First-principles data

formula	symmetry	system	method	remark	result
RhH(PF3)3 + Si2H6 → RhH(SiH3)2(PF3)3 (gas phase, oxidative addition)	-	-	transition-state theory with Eckart tunneling on r2SCAN-D4//ωB97X-D3(BJ)	the same calculation in ωB97M-V missed its lab check on rates; overstated, as the saddle lies below the reactants; may be far slower at low pressure	log₁₀ of the second-order rate constant (cm³ molecule⁻¹ s⁻¹) in the infinite-pressure limit at 100 °C -14.6; log₁₀ of the second-order rate constant (cm³ molecule⁻¹ s⁻¹) in the infinite-pressure limit at 200 °C -14.7; log₁₀ of the second-order rate constant (cm³ molecule⁻¹ s⁻¹) in the infinite-pressure limit at 300 °C -14.7; log₁₀ of the second-order rate constant (cm³ molecule⁻¹ s⁻¹) in the infinite-pressure limit at 400 °C -14.8
regular C-C bond with added 2 H near the interface of SiO2 on the polar faces of 4H-SiC (model 4)	-	1.1 Å into the 4H-SiC from interface 1, the Si face, (0001), of 4H-SiC against SiO2	DFT (r2SCAN)	one site in one model; the passivant doesn't stay bonded at the defect; its depth differs with its charge; not checked against measurements	binding energy (positive if bound) relative to 2 separate atoms of interstitial H 7.2 Å into the 4H-SiC (Fermi level at the VBM of 4H-SiC) 2.30 eV
wurtzite AlN	-	substitutional oxygen impurity at the nitrogen site neighboring a substitutional magnesium impurity at the aluminum site (O_N–Mg_Al), charge +1, spin 1/2, about Cs symmetry, nucleus: Al with 4 N at 1.87 to 1.91 Å, 1.91 Å from the atom with the most spin, mean of 2 alike	r2SCAN on HSE06 geometries	-	²⁷Al nuclear quadrupole coupling constant (NQCC) 4.84 MHz; ∫(ρ↑ − ρ↓) dV over the atom's Voronoi cell -0.004 electrons
reaction TiCpCl* → TiCl* + (Cp)* on Si/Ti-terminated C54-TiSi2(131) (axes a < b < c)	-	-	optB88-vdW//rev-vdW-DF2	the same calculation in rev-vdW-DF2 missed its lab check; the saddle has no imaginary mode on a rigid slab; the surface itself rearranges; DFT didn't follow the whole path	activation energy from the adsorbed reactant 1.27 eV
clean α-Al2O3(1-102) surface	-	ordered monolayer of the amine C4H11N (R-NH2 → RNH2*, R = butyl), 4.11 molecules per nm², 1 per cell	optB88-vdW on rev-vdW-DF2 geometries	this kind of calculation missed its lab check; such changes were mostly too negative	work function shift ΔΦ on coating (vacuum-level step, excluding band bending) -2.23 eV
initially bare Si(111), with adatoms and rest atoms (2×2), after adsorbing 3.9 Cl per nm²	-	removal of one surface atom as SiCl4(g), 1.53 nm² cell	RPBE//r2SCAN+rVV10	not checked against measurements; an upper bound	E_rem, lowest value among the sites found, any ligands sourced from the surface 4.18 eV
HfZrO4	Pc	interstitial hydrogen atom neighboring a substitutional lanthanum impurity at the hafnium site (H_i–La_Hf), polar orthorhombic phase, Hf and Zr in alternate (001) planes, charge -1, spin 1/2, about C1 symmetry, nucleus: O with 1 Hf at 2.10 Å, 2 Zr at 2.12 to 2.20 Å and 1 La at 2.50 Å, 2.2 Å from the atom with the most spin	hybrid DFT (HSE06)	this charge is never the stable one	spin-up minus spin-down p occupation in the atom's PAW sphere 0.017 electrons
α-cristobalite SiO2(101) with 4.9 single silanols per nm²	-	band of the Si-O stretch of O bonded to Ru and Si (mixed with the motion of the slab's own bonds; one mode per cell) at the reacting site after the step O-H* + Ru(EtCp)(dmpd) → O-Ru(dmpd)* + EtCpH (dmpd = 2,4-dimethylpentadienyl), 1.6 nm² cell	r2SCAN+rVV10	not checked against measurements; the product may have lower forms	surface-normal component of the infrared intensity per cell 320 km/mol
gaseous CoCp(NH3)	-	name: ammine(cyclopentadienyl)cobalt	binary-encounter-Bethe (BEB) theory on Hartree-Fock orbitals with an ωB97M-V threshold	not checked against measurements	total electron ionization cross section at 70 eV 18.3 Å²; total electron ionization cross section at 100 eV 18.2 Å²; total electron ionization cross section at 200 eV 15.2 Å²; total electron ionization cross section at 500 eV 9.38 Å²; total electron ionization cross section at 1000 eV 5.84 Å²
3C-SiC	-	substitutional zinc impurity at the silicon site (Zn_Si), 3C polytype, charge +1, spin 3/2, about Td symmetry, nucleus: Si with 4 C at 1.87 to 1.89 Å, 1.87 Å from the atom with the most spin, mean of 12 alike	PBEsol on HSE06 geometries	the isotropic part lacks core polarization	²⁹Si isotropic hyperfine coupling constant 4.46 MHz; anisotropic part b of the silicon-29 hyperfine interaction (where A∥ = a + 2b) -0.49 MHz
N_O near the a-Al2O3/a-In3GaZn2O8 interface	-	6.9 Å into the amorphous In3GaZn2O8 from interface 1, at a site bonded to 1 Ga + 1 In + 2 Zn	HISS	one site in one model; includes a wider rearrangement of the stack; not converged with the cell's size; its depth differs with its charge; the same calculation in HSE06 missed its lab check	Hubbard U of the defect level, U_eff, with q = +4 as the middle charge state -0.10 eV; Hubbard U of the defect level, U_eff, with q = +3 as the middle charge state 0.31 eV
a bilayer of HfSSe (S-Hf-Se from the bottom) on ZrS2 in AbC BaC stacking	-	sites lettered from the bottom, anions in capitals, strained to a common lattice	rev-vdW-DF2	not checked against measurements; sensitive to the choice of valence shells	stacking energy with respect to AbC AcB 1.31 meV per unit cell; spacing of the atomic planes bounding the van der Waals gap 3.008 Å
Hf_Sn-doped Zn2SnO4 (P4122) at 25% site fraction, 3.1×10²¹ Hf/cm³	-	periodic array of neutral dopants, at the undoped r2SCAN lattice, no spin-orbit coupling	LAK on r2SCAN geometries	not checked against measurements	VBM energy of the doped crystal relative to the pristine VBM, after alignment at the host cores -0.019 eV; valence-band-edge spectral weight after doping 98 %; hafnium character of the valence band edge 0.3 %; dopant-induced CB edge shift (host-core reference) 0.281 eV; spectral weight retained by the conduction band edge 93 %; Hf character at the bottom of the conduction band 1.8 %
interstitial O near the interface of amorphous HfO2 on amorphous InGaZn4O7	-	0.3 Å into the amorphous HfO2 from interface 2, bonded to 1 O at charge +2, bonded to 1 Hf + 1 In + 1 Zn at charge -2	TASK	one site in one model; shallow levels aren't counted; includes a wider rearrangement of the stack; its depth differs with its charge	stable defect charge at EF − EV = 0, with EV that of a-InGaZn4O7 2 e; stable charge state at the CBM of amorphous InGaZn4O7 -2 e
HfO2 with the monoclinic P21/c structure and dual cation substitution by Y (3.12%) and V (3.12%)	-	stress-free, one quasi-random Hf30YVO64 cell	DFT (r2SCAN)	not checked against measurements	total energy relative to the ferroelectric orthorhombic phase (Pca21) -52.6 meV per formula unit
amorphous In-Ga-Zn-O (In:Ga:Zn = 2:1:1)	-	Zn atom (with a share of the trapped electrons; neighbours O at 1.93, 1.94 and 2.04 Å; nearest metal Zn at 2.83 Å; 1.55 Å from the defect) at an O vacancy (charge 0; the missing O was bonded to 3 In and 1 Zn; nearest metals Zn at 1.5 Å, In at 2.1 Å, In at 2.1 Å, In at 2.6 Å and In at 3.5 Å)	DFT (r2SCAN)	not checked against measurements; a learned potential made the glass; it may ionize in a larger cell; with the core hole its sign may differ	Zn 1s binding energy shift in the initial-state approximation, relative to the Zn mean in the pristine film 0.69 eV; initial-state Zn 1s core-level binding energy shift relative to the same atom in the defect-free structure 0.89 eV
near-interfacial V_O center in the Al2O3 (amorphous)/β-Ga2O3(-201) stack	-	1.4 Å into the amorphous Al2O3 from interface 1, total charge +2, reaction: H in the O vacancy + H on a nearby anion → the vacancy + H2	r2SCAN + transition-state theory with a kT/h prefactor	one path at one site in one model; not checked against measurements	order of magnitude, log10(k/s⁻¹), of the forward rate with zero-point vibrational energy correction at 125 °C -0.3; order of magnitude, log10(k/s⁻¹), of the forward rate with zero-point vibrational energy correction at 400 °C 5.3; log10 kr (s⁻¹, ZPE-corrected, T = 125 °C) 5.8; log10 kr (s⁻¹, ZPE-corrected, T = 400 °C) 8.9
rhombohedral Pb2ZrTiO6	R3m	substitutional lithium impurity at the zirconium site (Li_Zr)	DD-RSH-CAM	a charge may not be stable	donor level (0/+) above Ev 0.61 eV; donor level (0/+) below Ec 3.80 eV
triclinic Ge4SeS3	P-1	substitutional molybdenum impurity at the germanium site (Mo_Ge), an ordered alloy, on the 2i site with 3 S neighbours at a mean 2.44 Å	r2SCAN+rVV10 with HSE06 band edges	-	no-phonon line energy for electron trapping by the defect in charge state +1 0.90 eV; reorganization energy for electron capture by the q = +1 defect 0.26 eV; mean energy of the phonons coupled to electron capture by a center of charge +1 24 meV; lower bound on the electron–phonon coupling strength (Huang–Rhys S) for electron capture at defect charge +1 10.6; classical barrier for electron capture by multiphonon emission at a center of charge +1 0.41 eV; PL band width W(300 K) for electron capture by the +1 state 0.28 eV
Pt	Fm-3m	free-standing 1.13 nm thick (111) film, 5 atomic layers, with 7.5 F atoms/nm² adsorbed in an ordered layer on the top face, 300 K, current along [1-21]	RPBE on rescaled PBEsol geometries	not checked against measurements	width-normalized ballistic conductance at ΔEF = -0.2 eV 22.9 G₀/nm; width-normalized ballistic conductance at ΔEF = -0.1 eV 22.3 G₀/nm; width-normalized ballistic conductance at ΔEF = +0.1 eV 18.4 G₀/nm; width-normalized ballistic conductance at ΔEF = +0.2 eV 15.9 G₀/nm
cubic Y2O3	Ia-3	oxygen vacancy neighboring a substitutional calcium impurity at the yttrium site (V_O–Ca_Y), charge 0, spin 1/2, on the Y site with 6 O at a mean 2.28 Å, about C1 symmetry, nucleus: Ca with 5 O at 2.27 to 2.36 Å, part of the defect, 4.22 Å from the atom with the most spin	hybrid DFT (HSE06)	-	⁴³Ca quadrupolar coupling constant CQ -4.71 MHz; quadrupole asymmetry parameter 0.40; ∫(ρ↑ − ρ↓) dV over the atom's Voronoi cell 0.140 electrons; atomic s spin population ρs (PAW sphere) 0.009 electrons; spin-up minus spin-down p occupation in the atom's PAW sphere 0.004 electrons; d-projected spin magnetization within the atom's PAW sphere 0.013 electrons
amorphous indium gallium tin oxide (In:Ga:Sn = 1:1:1 in atomic ratio) with interstitial hydrogen	-	mean over sites	DD-PBE0	a learned potential made the glass; leaves out levels buried in the valence band, so may be too shallow	ε_occ(H) − E_CBM, q = -1 -2.71 eV
rutile (TiO2)	-	substitutional chromium impurity at the titanium site (Cr_Ti), net spin 1 μB at charge +1 and 2 μB at charge 0	r2SCAN + one-dimensional multiphonon theory with HSE06 coupling	depends on the cell's size; the host also self-traps holes; from an extrapolated curve; other routes probably dominate; such values missed their lab check badly, and real capture can be far faster	σp(T = 300 K) for direct multiphonon capture of a hole at a defect of charge 0 5.4e-18 cm²
amorphous In-Ga-Zn-O (In:Ga:Zn = 2:3:1)	-	O atom (bonded to 2 Ga and 1 Zn at 1.85 to 2.01 Å), defect-free, quenched sample 5	LAK on r2SCAN geometries	such values missed their lab check; a learned potential made the glass	¹⁷O NMR quadrupolar coupling parameter C_Q 5.64 MHz
bare Mo(110)	-	one impact of a neutral 25 eV Ar atom, incident along the normal, aimed at a point 0.1 Å from the highest Mo atom, on a line that passes 0.10 Å from Mo at the top and 1.47 Å from Mo 2.1 Å below the top, slab at 0 K, depths below the host's highest atom, negative above it	r2SCAN molecular dynamics	one trajectory, not a mean	depth of the projectile at t = 41.7 fs -1.82 Å; depth of the projectile at t = 53.7 fs -2.47 Å; depth of the projectile at t = 65.3 fs -3.10 Å; depth of the projectile at t = 76.8 fs -3.74 Å
wurtzite GaN	P63mc	Be on Ga's site next to P on N's site, charge +1, C1 symmetry, local vibrational mode: the 6th highest of 8, in a phonon gap	DFT (r2SCAN)	-	fractional contribution of the defect's beryllium atom to the kinetic energy of the mode 0.33; fraction of the mode's kinetic energy on an N atom 1.68 Å from the defect's Be (larger fraction of 2 such atoms) 0.21; fraction of the mode's kinetic energy on one N atom 1.73 Å from the defect Be atom 0.16; mode KE fraction on one nearby Ga 0.06; mode KE fraction on one P (2.14 Å from defect Be) 0.05; mode kinetic energy fraction on N at 1.68 Å from the defect Be atom (lower value of 2 such neighbors) 0.02
diamond-cubic Ge	Fd-3m	substitutional sulfur impurity neighboring a substitutional carbon impurity (S_Ge–C_Ge), at the measured lattice, charge +1, spin 1/2, about C3v symmetry, nucleus: Ge with 1 C at 2.00 Å and 3 Ge at 2.46 to 2.50 Å, 2.0 Å from the atom with the most spin, mean of 3 alike	hybrid DFT (HSE06)	the isotropic part lacks core polarization	⁷³Ge isotropic HF parameter a 12.5 MHz; ⁷³Ge axial hyperfine parameter b (defined by A∥ = a + 2b) -0.54 MHz
hexagonal NbSi2	P6_222	substitutional gold impurity at the silicon site (Au_Si)	DFT (r2SCAN)	not checked against measurements	heat of solution of gold (references: bulk Au and bulk Si) 1.75 eV
zinc-blende ZnS	F-43m	P on S's site, charge -1, atom: Zn with 1 P at 2.26 Å and 3 S at 2.37 to 2.38 Å, 2.3 Å from the defect	HSE06 ΔSCF on r2SCAN geometries	such values missed their lab check, which had only other elements	Zn 2p BE shift vs. pristine crystal -0.94 eV
the reaction AlI4* → AlI3* + I* on Al-terminated D023-ZrAl3(110)	-	-	harmonic transition-state theory on r2SCAN+rVV10//rev-vdW-DF2	the same calculation in rev-vdW-DF2 missed its lab check on barriers; no saddle, as the path falls straight to the products	log10 of the forward rate constant in s⁻¹ at 200 °C 10.7; log10 of the forward rate constant in s⁻¹ at 300 °C 11.1; log10 of the forward rate constant in s⁻¹ at 400 °C 11.3; lg(k_rev/s⁻¹) at 300 °C, site-normalised, unit coverages -0.9
the reaction Ru(PF3)5* → Ru(PF3)4* + PF3* on Ru(0001) precovered with 7.5 H per nm²	-	1.59 nm² cell	harmonic transition-state theory on rev-vdW-DF2	this method missed its lab check on clean surfaces' barriers; the barrier may be too high, as the path starts above the reactants' lowest state; no saddle was found on the path; may be too fast, as any rise to the separated fragments isn't counted	log10 of the forward rate constant in s⁻¹ at 200 °C -0.8; log10 of the forward rate constant in s⁻¹ at 300 °C 1.3; log10 of the forward rate constant in s⁻¹ at 400 °C 2.9; common logarithm of the reaction probability per surface collision from the gas phase at 300 °C, layer blocking not included -11.8
an extra Ni atom in amorphous Nb2O5	-	mean over cells' lowest sites	DFT (r2SCAN)	not checked against measurements; a learned potential made the glass; charge or spin leaves the guest in some cells	double donor level (+/2+) above Ev 2.83 eV